Calculated properties

When F on O's site next to Ge on Si's site in alpha-quartz SiO2 (P3221) (charge 0, spin 1/2, about C1 symmetry, nucleus: O with 1 Si at 1.60 Å and 1 Ge at 1.75 Å, 1.75 Å from the atom with the most spin) is calculated with DFT-HSE06, the smallest-magnitude principal value of the ¹⁷O hyperfine tensor is -60.9 MHz, the principal component of A(¹⁷O) with the second-largest magnitude is -61.5 MHz, the ¹⁷O A-tensor eigenvalue of largest magnitude is -114 MHz and the core contribution to the ¹⁷O Fermi contact term is 12.8 MHz. When a La-for-Zr substitution (LaZr) in monoclinic ZrO2 (charge +1, spin 1, about C1 symmetry, nucleus: O with 3 Zr at 2.09 to 2.28 Å and 1 O at 2.29 Å, 2.29 Å from the atom with the most spin) is calculated with DFT-HSE06 (remark: a lower, rearranged state exists), the smallest-magnitude principal value of the ¹⁷O hyperfine tensor is 6.70 MHz, the principal component of A(¹⁷O) with the second-largest magnitude is 7.28 MHz, the ¹⁷O A-tensor eigenvalue of largest magnitude is -98.6 MHz and the core contribution to the ¹⁷O Fermi contact term is 30.3 MHz. We ran DFT-HSE06 on a P-for-O substitution (PO) in MgO (Fm-3m) (charge +2, spin 1/2, about C2 symmetry, nucleus: O with 6 Mg at 2.09 to 2.20 Å, 2.81 Å from the atom with the most spin, mean of 2 alike) (remark: this charge is never the stable one) and found that its smallest-magnitude principal value of the ¹⁷O hyperfine tensor is -7.21 MHz, its principal component of A(¹⁷O) with the second-largest magnitude is -7.28 MHz, its ¹⁷O A-tensor eigenvalue of largest magnitude is -32.9 MHz and its core contribution to the ¹⁷O Fermi contact term is 6.93 MHz. We ran DFT-HSE06 on Fe on Hf's site in HfZrO4 (Pc) (polar orthorhombic phase, Hf and Zr in alternate (001) planes, charge +2, spin 2, about C1 symmetry, nucleus: O with 1 Fe at 1.83 Å and 2 Zr at 2.14 to 2.22 Å, 1.83 Å from the atom with the most spin) (remark: a lower, rearranged state exists; the ground state is unsure) and found that its smallest-magnitude principal value of the ¹⁷O hyperfine tensor is 5.51 MHz, its principal component of A(¹⁷O) with the second-largest magnitude is -7.02 MHz, its ¹⁷O A-tensor eigenvalue of largest magnitude is -13.0 MHz and its core contribution to the ¹⁷O Fermi contact term is 0.24 MHz.